compound	case	theory	remark	result
bare Ru(0001)	C atom (bonded to 2 F, and to 2 Ru of the surface) of intact adsorbed CF2, coverage 0.99 per nm²	RPBE ΔSCF on r2SCAN+rVV10 geometries	not checked against measurements	core-level C 1s binding-energy shift (relative to C bonded to 2 F in gaseous CF2, after adding the adsorbate-free surface's work function) -6.49 eV
pristine GaN (10-10) facet	C atom (in C5H7O2; bonded to O and 2 C; one of 2 alike) of reacted acetylacetone (enol) (split into C5H7O2 (on Ga) and H (on N)), coverage 1.01 per nm²	r2SCAN ΔSCF on r2SCAN+rVV10 geometries	not checked against measurements; other products may be lower; less sure, as electrons probably drifted into a level that the hole pulls down	core-level C 1s binding-energy shift (relative to C bonded to O and 2 C in gaseous Hacac, 1.31, 1.38 and 1.49 Å from its heavy neighbours) -0.95 eV; final-state (screening) part of the C 1s shift (relative to C bonded to O and 2 C in gaseous Hacac, 1.31, 1.38 and 1.49 Å from its heavy neighbours) -1.66 eV
α-cristobalite SiO2(101) surface with 2.4 OSi(CH3)3 and 2.4 OH groups per nm²	C atom (in C3H9Si; bonded to 3 H and Si; one of 3 alike) of the adsorbed product of the step O-H* + SiMe3(NMe2) → O-SiMe3* + HNMe2, coverage 0.61 per nm²	HSE06 ΔSCF on r2SCAN+rVV10 geometries	not checked against measurements; one of several forms of this termination; the product may have lower forms	core-level C 1s binding-energy shift (relative to C bonded to 3 H and Si in gaseous SiMe3(NMe2)) -0.88 eV
pristine monoclinic HfO2(-111)	C atom (bonded to H and 2 C) of intact adsorbed hexafluoroacetylacetone (enol), coverage 0.76 per nm²	PBEsol ΔSCF on r2SCAN+rVV10 geometries	not checked against measurements; at best metastable, as a reacted form is lower	core-level C 1s binding-energy shift (relative to C bonded to H and 2 C in gaseous Hhfac) -2.05 eV